DFT results

formula	system	functional	E_surf with the bulk solid and H2 molecules as reference states [J m⁻²]
2H-Ge	(0001) surface plane, 6.6 Å layer with hydrogen surface passivation	r2SCAN meta-GGA	0.273